Simulation summary

formula  space group  functional  remark  result
MgRh₂In  Fm3̄m  r2SCAN  -  theoretical density 9.195 g/cm3; average nearest-neighbor distance 2.725 Å; lattice parameter along the a axis 6.293 Å; mean bond length between the Mg site and its 8 nearest neighbours 2.725 Å
CdCuOS  P4/nmm  MACE-MPA-0 (machine-learned potential)  without LO-TO splitting  highest-frequency Γ mode without LO–TO splitting 533 cm⁻¹